DFT results

initially bare NiSi(010), in the setting Pnma, whose b is the shortest axis, after adsorbing 10.6 O per nm², reaction O(g) → O(surface), 1.13 nm² cell
functional: r2SCAN+rVV10
remark: not checked against measurements; a rebuilt layer, which a real surface needn't reach; the starting surface has a lower form
mean reaction energy between zero coverage and this coverage: -6.93 eV

amorphous 2:3:1 indium-gallium-zinc oxide, Ga atom (bonded to 4 O; 3.68 Å from the defect) at an O vacancy holding one H (charge -1; as H on metal; the missing O was bonded to 3 In; nearest metals In at 1.8 Å, In at 2.3 Å, In at 2.5 Å, Zn at 2.9 Å and Ga at 3.0 Å)
functional: HSE06 on r2SCAN geometries
remark: such values missed their lab check; a learned potential made the glass; metals trap two of the electrons, and in HSE06 such forms are almost never as stable as charge +1
quadrupole interaction constant C_Q of the ⁷¹Ga nucleus: -10.2 MHz

α-cristobalite SiO2(101) with 4.9 single silanols per nm², S atom (in C8H19MoN2S; bonded to H and Mo; accepting an H bond from O) of the adsorbed product of the step O-Mo(NtBu)2(NMe2)* + H2S → O-Mo(NtBu)2(SH)* + HNMe2 (earlier: Mo(NtBu)2(NMe2)2 binds at O-H and loses NMe2 as HNMe2), coverage 0.61 per nm²
functional: PBEsol ΔSCF on r2SCAN+rVV10 geometries
remark: not checked against measurements; the product may have lower forms
S 2p3/2 binding energy shift relative to S bonded to 2 H in gas-phase H2S: -2.03 eV

O vacancy near the amorphous Al2O3/β-Ga2O3(-201) interface, 6.0 Å into the β-Ga2O3 from interface 1, at a site bonded to 4 Ga
functional: TASK
remark: one site in one model; shallow levels aren't counted
preferred charge state for Fermi level at VBM (β-Ga2O3): 2 e
favored defect charge state with the Fermi level at EC of β-Ga2O3: 0.00 e

bare (111)-oriented palladium surface, Si atom (in Cl2Si; bonded to 2 Cl, and to 3 Pd of the surface) of reacted SiH2Cl2 (split into Cl2Si (on Pd) and 2 × H (on Pd)), coverage 0.95 per nm²
functional: r2SCAN ΔSCF on r2SCAN+rVV10 geometries
remark: its lab check passed, but had no case like this; other products may be lower
binding energy of the Si 2p3/2 photoemission line (zero at the Fermi level, calibrated using one measured line): 100.60 eV

Si-Si bond oxidation by H2O2 with H3O⁺ ions in aqueous solution, SiH(SiH3)2-SiH3 cluster model of silicon, 3 further explicit waters, etchant at 1 mol/L, its parts already together, one-step oxidation
functional: ωB97M-V/SMD//B3LYP-D4
remark: this method missed its lab check; the change with temperature is unreliable
log₁₀(k_TST/s⁻¹) per bond (80 °C, [preassociated etchant] = 1 M): -8.6

Ge on Si's site near the interface of pseudomorphic Si0.75Ge0.25 on Si(001), 7.5 Å into the Si from interface 1, at a site bonded to 4 Si
functional: r²SCAN
remark: one site in one model; shallow levels aren't counted
charge state stable throughout the band gap of Si0.75Ge0.25: 0.00 e

HI adsorbed on Ru(0001) precovered with 1.9 (EtCp) per nm², 1.59 nm² cell
functional: RPBE//rev-vdW-DF2
remark: the same calculation in rev-vdW-DF2 missed its lab check on clean surfaces
Ead (negative = bound): 0.14 eV